Simulation summary

hybrid DFT (HSE06) run on Rb₂Ag₄S₃ (space group #12) finished: calculated widest DOS gap near the Fermi level EF = 0.975 eV, calculated E_gap (HOMO-LUMO) = 0.975 eV
HSE06+D3(BJ) run on HfZrSe₂Te₂ (space group #156), zirconium-site indium (In_Zr) (site 1 of 2), substitution level 1/6 finished: D(E) averaged from about 0.4 eV below to about 0.4 eV above EF = 0.153 states/eV per atom
rVV10 run on TiPtS₃Se (space group #8), neutral titanium vacancy defect (Vac_Ti), 36-atom cell, μi = μi(pure element) finished: defect formation enthalpy ΔHf = 5.5 eV
hybrid DFT (HSE06) run on Ba₃Pd₄Au₄ (space group #121), neutral antisite gold on the palladium sublattice (Au_Pd), cell size N_atoms = 33 (remark: doubtful: the average over energy may be far from the value at the Fermi level itself, and can even change the other way) finished: D(E) averaged from about 0.4 eV below to about 0.4 eV above EF = 0.152 states/eV per atom
MGGAC run on NiSiSe, (100) film, about 8 Å thick finished: electron affinity = 4.8 eV
DFT (PBEsol) run on In4NP2As (space group P1), Pb substituting for In (site 3 of 4), 1 in 16 (remark: doubtful) finished: total spin magnetic moment of the cell = 0.318 Bohr magnetons, largest local magnetic moment (spin contribution) = 0.053 Bohr magnetons
DFT (r2SCAN) run on Ga3Al3P4As2 (space group Cm) finished: lattice parameter along the a axis = 14.53 Å, lattice parameter b = 3.904 Å, unit cell dimension c = 9.322 Å
hybrid DFT (HSE06) run on BaAg₂Zn₂ (space group #139), (100) face, 9.4 Å thick finished: calculated energy gap = 0.0 eV
MACE-MPA-0 (machine-learned potential) run on Mn₃ReAu₄Ga₈ (space group #42) finished: maximum zone-centre phonon frequency ω_max of the modelled cell = 213.5 cm^-1, mixing energy relative to MnAuGa₂ and ReAuGa₂ in the Pmma structure = -7.188 meV/atom
DFT-LDA run on HfZrB₄ (space group #191) finished: D(E) averaged from about 0.4 eV below to about 0.4 eV above EF = 0.091 states/eV per atom
hybrid DFT (HSE06) run on YPd₂Si₂ (space group #139), (100) face, 6.1 Å thick finished: E_vac − EF = 4.2 eV
r²SCAN+SOC run on BaMgAuGa₂ (space group #44) finished: calculated energy gap = 0.0 eV
rVV10 run on SnZnSe₂ (space group #186), 2D sheet, 3L (remark: doubtful) finished: VBM depth below vacuum = 6.2 eV
hybrid DFT (HSE06) run on Zr4CuC2 (space group Cmcm), neutral B interstitial, 28-atom cell, from the pure elements (remark: doubtful: it includes the strain energy of another functional's geometry) finished: defect formation enthalpy ΔHf = 1.0 eV
DFT (PBEsol) run on Rh₄Co₄Hg₄AlGa₃ (space group #215) finished: magnetization M = 0.1 Bohr magnetons per atom
DFT (r2SCAN) run on In (space group Im-3m) (remark: doubtful) finished: D(E) averaged from about 0.4 eV below to about 0.4 eV above EF = 0.547 states/eV per atom
DFT (r2SCAN) run on Cu₂SnBr₆, neutral antisite copper on the tin sublattice (Cu_Sn) in a sheet, cell size N_atoms = 36 finished: total spin magnetic moment of the cell = 1 Bohr magnetons, largest local magnetic moment (spin contribution) = 0.525 Bohr magnetons
GAM run on YHfIr₂ (space group #123), hafnium-site titanium (Ti_Hf), substitution level 1/8 finished: substitutional energy = 0.5 eV
DFT (PBEsol) run on MgZrAg (space group #129), (100) face, 11.5 Å thick finished: γ_surf = 1.4 J m-2
hybrid DFT (HSE06) run on InGa7P8 (space group R3m), N substituting for P (site 8 of 8), 1 in 24 finished: lattice parameter along the a axis = 3.872 Å, unit cell dimension c = 76.07 Å, average nearest-neighbor distance at the 4-coordinate dopant site = 2.062 Å, relative change in volume per atom = -2.202 %
PET-OMAD-S (machine-learned potential) run on HgZn₃Te₄ (space group #31), mercury-site silver (Ag_Hg), substitution level 1/4 finished: substitutional energy = 0.5 eV
hybrid DFT (HSE06) run on ThS₂ (space group #225), (311) face, 11.9 Å thick finished: VBM depth below vacuum = 6.0 eV
hybrid DFT (HSE06) run on Sr₂LaFeO₆ (space group #225) (remark: not the ground state) finished: E_form = -2.4 eV atom⁻¹
DFT (PBEsol) run on MgPt₄Ni₄ (space group #139) finished: magnetization M = 0.2 Bohr magnetons per atom
HSEsol run on NbW₃ (space group #131) finished: D(E) averaged from about 0.4 eV below to about 0.4 eV above EF = 0.527 states/eV per atom
SCAN+rVV10 run on TaRu₃Ge₂, (101)-oriented film, ~11 Å thick, indexed on the ordered crystal's axes finished: D(E) averaged from about 0.2 eV below to about 0.2 eV above EF = 0.469 states/eV per atom
SCAN run on Sr₄Rh₂Au₂CN (space group #139) finished: D(E) averaged from about 0.4 eV below to about 0.4 eV above EF = 0.297 states/eV per atom
DFT (r2SCAN) run on Y6SbTe3S2 (space group C2/m) finished: lattice parameter along the a axis = 7.251 Å, lattice parameter b = 12.54 Å, unit cell dimension c = 7.436 Å, mass density = 5.728 g/cm³, average nearest-neighbour interatomic distance = 2.868 Å, conventional-cell β = 109.0 °
HISS+SOC run on CaMgLaAg (space group P4mm), (110) surface, 5.3 Å film finished: E_vac − EF = 3.0 eV
DFT (r2SCAN) run on LaAg₅ (space group #216), neutral silver vacancy defect (Vac_Ag) (6-fold site), supercell of 24 atoms, under lanthanum-rich conditions finished: defect formation enthalpy ΔHf = 0.5 eV
PET-OMAD-S (machine-learned potential) run on In₂TaNbN₄ (space group #187) finished: Hill shear modulus = 143.8 GPa, Hill-averaged Young's modulus = 362.9 GPa, C11 = 462.7 GPa, C12 = 161.0 GPa, C13 = 147.7 GPa, C33 = 450.1 GPa
hybrid DFT (HSE06) run on Pb7HgTe8 (space group Pmmm) finished: calculated widest DOS gap near the Fermi level EF = 0.430 eV, calculated E_gap (HOMO-LUMO) = 0.430 eV